DFT results

- TiNb2N3 [C2/m], -2.4% biaxial strain in the (001) plane: r2SCAN+D3(BJ) calculated Eg 0.00 eV